Computed values

Li2SbF5 in Cm
functional: r²SCAN, without spin-orbit coupling, over all directions
electron band mass: 1.41 m₀

zincblende magnesium sulfide
functional: r²SCAN, without spin-orbit coupling, over all directions
electron band mass: 0.28 m₀

In5 Sb3 Sn1 Te1 in No. 1
functional: HSE06 with spin-orbit coupling where it matters, over all directions
electron band mass: 0.02 m₀

Ba6 Ga4 O15 Y2 in No. 13
functional: HSE06 with spin-orbit coupling where it matters, over all directions
electron band mass: 0.46 m₀

Ag1 Ga1 Te3 Zn1 in No. 8
functional: HSE06 with spin-orbit coupling where it matters, over all directions
electron band mass: 0.12 m₀

Ag1 Cd2 Ga1 Se4 in No. 8
functional: HSE06 with spin-orbit coupling where it matters, over all directions
electron band mass: 0.13 m₀

chalcopyrite silver gallium selenide
functional: HSE06 with spin-orbit coupling where it matters, over all directions
electron band mass: 0.13 m₀

stannite-type Cu2ZnSiTe4
functional: HSE06 with spin-orbit coupling where it matters, over all directions
electron band mass: 0.25 m₀

magnesium perchlorate in No. 14
functional: r²SCAN+rVV10, without spin-orbit coupling, over all directions
electron band mass: 0.69 m₀

Al1 Ga1 I4 in No. 52
functional: r²SCAN
electron band mass: 1.02 m₀

Cu2ZnSiSe2S2 in C2
functional: HSE06 with spin-orbit coupling where it matters, over all directions
electron band mass: 0.21 m₀

Cd1 Ge1 Te4 Tl2 in No. 121
functional: r²SCAN+rVV10, without spin-orbit coupling, over all directions
electron band mass: 0.24 m₀

Ba2TiOF6 in Cc
functional: r²SCAN+U+rVV10, without spin-orbit coupling, over all directions
electron band mass: 4.02 m₀

Cl3 Cs1 in No. 62
functional: r²SCAN
electron band mass: 39.24 m₀

PZT 25/75 in No. 107
functional: r²SCAN, without spin-orbit coupling, over all directions
electron band mass: 1.21 m₀

S4 Sn3 in No. 12
functional: HSE06 with spin-orbit coupling where it matters
electron band mass: 0.21 m₀